Computed values

harmonic transition-state theory on RPBE//rev-vdW-DF2 predicts that H loss from cyclo[C(CH3)CH2CH2CH2CH2]* to the surface, giving cyclo[C(CH3)CH2CH2CH2CH]* + H*, on Ru(0001) has a log10(k_f/s⁻¹) at 200 °C of 11.6, a log10(k_f/s⁻¹) at 300 °C of 12.0, a log10(k_f/s⁻¹) at 400 °C of 12.2 and a log10(k_rev/s⁻¹) at 300 °C, per site at unit coverages of 5.5. harmonic transition-state theory on RPBE//rev-vdW-DF2 predicts that BH2F* dissociation to BHF* + H* at the (111) surface of molybdenum has a log10(k_f/s⁻¹) at 200 °C of 11.8, a log10(k_f/s⁻¹) at 300 °C of 12.1, a log10(k_f/s⁻¹) at 400 °C of 12.3, a log10(k_rev/s⁻¹) at 300 °C, per site at unit coverages of 9.0 and a log10 of the probability of reaction per surface impingement from the gas at 300 °C of 0.0.